First-principles data

With DFT (PBEsol), we obtain for tetragonal YPt2Pd [P4/mmm] a density of electronic states g(E) within roughly 0.4 eV on either side of the Fermi level of 0.672 states/eV per atom. Calculations on magnesium replacing zinc (MgZn) (site 2 of 2) in orthorhombic Hf2Zn3Ga [Fmmm] (1 out of 18) with DFT (LDA) yield a density of electronic states g(E) within roughly 0.4 eV on either side of the Fermi level of 0.464 states/eV per atom. With N12, we obtain for Y5ScSiSe3S2 [Cm] a density of electronic states g(E) within roughly 0.4 eV on either side of the Fermi level of 0.401 states/eV per atom. Calculations on a neutral tin-on-indium antisite (SnIn) in tetragonal Zr2InSn [P4/mmm] (simulation box of 32 atoms) with DFT (r2SCAN) yield a density of electronic states g(E) within roughly 0.4 eV on either side of the Fermi level of 0.500 states/eV per atom. Calculations on a neutral yttrium-on-iridium antisite (YIr) in tetragonal Y2IrRh [P4/mmm] (simulation box of 32 atoms) with mBEEF yield a density of electronic states g(E) within roughly 0.4 eV on either side of the Fermi level of 0.457 states/eV per atom. Calculations on lithium replacing copper (LiCu) in orthorhombic CuFeCoGe2 [Pmma] (with 25% lithium) with LDA (VWN) yield a density of electronic states g(E) within roughly 0.4 eV on either side of the Fermi level of 0.661 states/eV per atom. Calculations on hexagonal Zr5Sn3 [P63/mcm] with DFT (LDA) yield a density of electronic states g(E) within roughly 0.4 eV on either side of the Fermi level of 0.668 states/eV per atom. With DFT (r2SCAN), we obtain for monoclinic Sc4AgAuHgAl [C2/m] a density of electronic states g(E) within roughly 0.4 eV on either side of the Fermi level of 0.719 states/eV per atom and a Sc4Ag2HgAl–Sc4Au2HgAl mixing energy (R-3m endmembers as reference) of -3.346 meV per atom.